Calculated properties

Crystal & Symmetry & Case & Method & Result \\
\hline
4H-SiC & P63mc & Be on Si's site, 4H polytype, charge -2, C3v symmetry, local vibrational mode: the 2nd highest of 3, mostly of atoms other than the defect's Be, in a phonon gap & r²SCAN & fraction of the mode's kinetic energy on a C atom 1.91 Å from the defect's Be atom 0.35; greater of the fractional contributions to the mode kinetic energy from the 2 C neighbours 1.90 Å away from the Be of the defect 0.14; squared amplitude of the normalised mass-weighted eigenvector on a C atom 1.90 Å from the defect Be, smaller of 2 such values 0.07; KE(defect Be)/KE(mode) 0.05 \\
wurtzite GaN & #186 & Be_{Ga}-As_{N}, charge 0, Cs symmetry, local vibrational mode: the 2nd highest of 2, in a phonon gap & r²SCAN & KE(defect Be)/KE(mode) 0.28; proportion of the vibrational mode's kinetic energy carried by an N neighbour 1.73 Å away from the Be of the defect (greatest share of 3 such neighbours) 0.27; kinetic energy distribution (KED) fraction for the 2nd most contributing of 3 N atoms located 1.73 Å from the defect Be 0.14; mode kinetic energy fraction on N at 1.73 Å from the defect Be atom (3rd highest value among 3 such neighbors) 0.06; angle between the c axis and the displacement of the defect Be atom 25 ° \\
theta-Al₂O₃ & - & Hᵢ-Hf_{Al}, charge -2, Cs symmetry, local vibrational mode: the highest of 3 & r²SCAN & KE(defect H)/KE(mode) 0.97 \\
2H-WS₂ & #194 & N_{S}-C_{S}, 2H polytype, at the measured lattice, charge -1, C3v symmetry, local vibrational mode: the 2nd highest of 4, shared by the defect's C and N & r²SCAN & KE(defect C)/KE(mode) 0.58; KE(defect N)/KE(mode) 0.37; angle between the c axis and the displacement of the defect C atom 0 ° \\